With GGA-PBE, we obtain for α-MoB2 (space group P6/mmm) (at 20 GPa) a density of states within about 0.2 eV of the Fermi level of 0.462 states/eV per atom and a mean Fermi velocity of 6.817 10⁵ m/s.

With PET-MAD-S 1.6 (machine-learned potential), we obtain for C1 Hf2 N2 W1 (space group No. 156) (remark: without LO-TO splitting) a highest zone-center phonon frequency of 712 cm-1.

Calculations on wurtzite magnesium selenide (space group No. 186) with PET-MAD-S 1.6 (machine-learned potential) yield a volume of 26.4 Å³/atom.

Calculations on B2 WMo with GGA-PBEsol yield a density of states within about 0.2 eV of the Fermi level of 0.518 states/eV per atom, a mean Fermi velocity of 6.434 10⁵ m/s, a Drude plasma energy (mean over directions) of 7.681 eV and a resistivity times mean free path, ρλ (mean over directions) of 6.961 10⁻¹⁶ Ω m².

Calculations on WC-type niobium nitride (at 4.5 GPa) with GGA-PBE yield a density of states within about 0.2 eV of the Fermi level of 0.116 states/eV per atom.

Calculations on antifluorite distrontium silicide with GGA-PBEsol yield a shear modulus (Hill average) of 18.22 GPa, a Young's modulus (Hill average) of 45.67 GPa, an elastic constant C11 of 66.97 GPa, an elastic constant C12 of 12.87 GPa and an elastic constant C44 of 13.91 GPa.

With GGA-PBEsol, we obtain for Al3 Ru2 (space group No. 139) a formation energy of -0.68 eV/atom.

Calculations on B2 N1 P1 (space group No. 156) ((0001) biaxial strain, ε = -1.5%) with GGA-PBE yield a volume of 8.6 Å³/atom.

Calculations on palladium sulfide (space group No. 131) with GGA-PBEsol yield a calculated band gap of 0.00 eV. Experimentally, PdS (P42/m) has a band gap of 1.6 eV (approximate, n-type).

With SevenNet-0 (machine-learned potential), we obtain for rock-salt strontium sulfide ((001) biaxial strain, ε = -1.5%) an energy relative to the unstrained cell of 4.705 meV/atom and a mean in-plane stress, positive in tension of -1.878 GPa.

Calculations on D022 TaAl3 (space group I4/mmm) (-3.6% biaxial strain in the (110) plane) with GGA-PBE yield a density of states within about 0.2 eV of the Fermi level of 0.140 states/eV per atom, a Drude plasma energy (mean over directions) of 1.805 eV, a resistivity times mean free path, ρλ (mean over directions) of 55.42 10⁻¹⁶ Ω m², an energy relative to the unstrained cell of 47.29 meV/atom and a mean in-plane stress, positive in tension of -14.11 GPa.

With LAK, we obtain for MgAgSb (space group F-43m) a density of states within about 0.4 eV of the Fermi level of 0.122 states/eV per atom.

Calculations on zinc-blende ZnS (space group F-43m) (+2.4% biaxial strain in the (001) plane, other dimensions held) with GW (G₀W₀@PBE) yield a calculated smallest direct gap of 3.095 eV. Measurements on unstrained ZnS (sphalerite, F-43m) find a band gap of 3.6 eV.

Calculations on zinc-blende SiGe with PBE0 yield a calculated band gap of 1.75 eV. Measurements on Si0.5Ge0.5 (alloy, amorphous) find an optical gap of 1.45 eV (film, hydrogenated a-Si,Ge:H, about 50 at.% Ge, glow discharge, Tauc plot).

Calculations on Ga1 In3 P4 (space group No. 215) with GGA-PBEsol yield a longitudinal speed of sound in a polycrystal of 5.054 km/s, a transverse speed of sound in a polycrystal of 2.790 km/s and an elastic Debye temperature of 321.0 K.

Calculations on beta′-MgAg ((110) biaxial strain, ε$_{∥}$ = +2.4%, ε$_{⊥}$ = 0) with r²SCAN yield a density of states within about 0.2 eV of the Fermi level of 0.276 states/eV per atom, a mean Fermi velocity of 13.16 10⁵ m/s, a Drude plasma energy (mean over directions) of 8.489 eV, a resistivity times mean free path, ρλ (mean over directions) of 9.481 10⁻¹⁶ Ω m² and a mean in-plane stress, positive in tension of 3.544 GPa.

Calculations on zinc-blende ZnO (ε_[001] = +2%, uniaxial) with PBE0@PBE yield a calculated smallest direct gap of 3.146 eV. In the lab, unstrained ZnO (zinc blende, F-43m) shows a band gap of 3.27 eV.

With GGA-PBEsol, we obtain for Ru1 Si1 W1 (space group No. 216) a volume of 16.0 Å³/atom.

Calculations on zinc-blende beryllium sulfide (space group No. 216) (ε_[111] = -3%, uniaxial) with PET-OMAD-S (machine-learned potential) yield an energy relative to the unstrained cell of 7.692 meV/atom and a uniaxial stress, positive in tension of -5.772 GPa.

With GGA-PBEsol, we obtain for Be2 Mg1 N2 (space group No. 164) (ε_[0001] = -1%, uniaxial) an energy relative to the unstrained cell of 1.067 meV/atom and a uniaxial stress, positive in tension of -4.031 GPa.

Calculations on Li3Sb (space group Fm-3m) with GGA-PBEsol (remark: without LO-TO splitting) yield a highest zone-center phonon frequency of 344 cm-1.

With GW (G₀W₀@PBE), we obtain for sphalerite zinc selenide ((110) biaxial strain, ε = +1%) a calculated smallest direct gap of 2.254 eV. In the lab, unstrained ZnSe (F-43m) shows a band gap of 2.7 eV (bulk).

Calculations on B1 sodium fluoride (ε_[110] = -2%, uniaxial) with r2SCAN+D4 yield a calculated band gap of 7.45 eV. Measurements on unstrained NaF (Fm-3m) find a band gap of 11.5 eV (approximate value).

With r²SCAN, we obtain for AgCuGa (space group P3m1) a formation energy of 0.07 eV/atom.